DFT results

Crystal, System, Functional, Remark, Initial-state Zn 1s core-level shift (CLS) from the mean Zn binding energy in the defect-free film [eV], Initial-state ΔBE(Zn 1s) vs. the same atom without the defect [eV]
melt-quenched amorphous InGaZnO4 (quench rate 270 K/ps), "Zn atom (bonded to 4 O; 3.80 Å from the defect) at interstitial H (charge +1; as a hydroxyl; nearest metals Ga at 2.4 Å, In at 2.6 Å, In at 2.8 Å, Zn at 2.9 Å and Ga at 3.1 Å)", r2SCAN, "not checked against measurements; a learned potential made the glass; without the cell's charged background, about 0.2 eV higher per unit of positive charge; with the core hole its sign may differ", 0.21, 0.23